sodium trisulfide (Na$_{2}$S$_{3}$) (space group Fdd2); PBE0-1/3; calculated band gap: 4.31 eV
NaLiRaSnSe$_{4}$ (space group I-4); PET-MAD-S 1.6 (machine-learned potential); energy of formation: -1.30 eV/atom